{"formula": "substitutional S on the Ir site at the Σ3 (111)[1-10] symmetric tilt grain boundary of CsCl-type IrAl", "case": "one impurity atom per 0.62 nm²", "xc": "DFT-PBEsol", "remark": "not checked against measurements; the solute relaxes over 1 Å off that site", "solute binding energy at the most stable site relative to a substitutional site in bulk IrAl, negative if bound [eV]": -2.01}
{"formula": "Ti on the Al site at the coincidence interface between IrAl(110) and O-terminated α-quartz SiO2(0001)", "case": "solute occupying an Al site 1.0 Å from the interface plane, one per 1.27 nm², surface cells matched 10:6, rotated by 0°, SiO2 strained 1.4% and -0.6%", "xc": "DFT-r2SCAN", "remark": "not checked against measurements; an idealized interface, with no sites tried inside the SiO2; the partner has distorted; the host has moments that may be an artifact", "segregation energy E_seg (zero: solute substituting in bulk IrAl, negative: bound) [eV]": -0.92}